Simulation summary

When cleavage on the (0001) plane of Re in P63/mmc (cut between atomic planes 2.23 Å apart) is calculated with RPBE on rescaled r2SCAN geometries (remark: not checked against measurements; in r2SCAN the structure is unstable, or nearly so, even before it's strained; may depend on the slab's thickness), the ideal work of separation to form two surfaces relaxed with (1×1) periodicity is 4.95 J/m2.
We ran rev-vdW-DF2 on a H-WTe<sub>2</sub> monolayer on a polar monolayer of CuInP<sub>2</sub>S<sub>6</sub> (√3×√3 on 1×1 cells, rotated by 30°, the polar layer strained to fit, the polar layer's dipole away from H-WTe2, which lies on its side without the Cu) (remark: not checked against measurements) and found that its vacuum-aligned VBM (upper-side vacuum) is -4.923 eV and its CB edge position vs. top vacuum level is -4.664 eV.
We ran HSE06 hybrid DFT on Mg on Zr's site in monoclinic ZrO2 in P21/c (net spin 1 μB at charge -1 and 0 μB at charge -2) (remark: one charge is never the lowest (negative U); the host also self-traps holes; from an extrapolated curve; such barriers missed their lab check, and real ones can be far lower) and found that its ΔE<sub>b</sub> for hole capture, q = -2 (classical, from potential energy curves along the configuration coordinate) is 0.00 eV and its Marcus barrier height for hole trapping at the defect with charge -2 is 0.01 eV.
When an additional F atom in a-Al<sub>60</sub>Ti<sub>40</sub> (in one cell, at the highest saddle of the easiest endless path, with nearby atoms Al 2.01, Al 2.04, Ti 2.06, Ti 2.26, Ti 2.30 Å away, without zero-point energy) is calculated with RPBE on rescaled r2SCAN geometries (remark: not checked against measurements; the chain of hops may not join up in DFT; for H in metallic glasses such barriers are mostly above the measured ones; a learned potential made the glass), the energy barrier to permeation per permeating atom measured from gas-phase F<sub>2</sub> is -1.51 eV and the E<sub>a</sub> for diffusion is 1.54 eV.